We ran PBEsol on CaSc₃V₂Mo₂C₈ [#156] and found that its formation enthalpy is -0.40 eV per atom.
We ran r2SCAN on FeCo₆Cu [#225] and found that its formation enthalpy is 0.06 eV per atom.
We ran HSE06+D3 on WSeS [#186] and found that its formation enthalpy is -0.77 eV per atom.
When Cu₁₂Si₃S₈ [#225] is calculated with HSE06, the formation enthalpy is -0.18 eV per atom.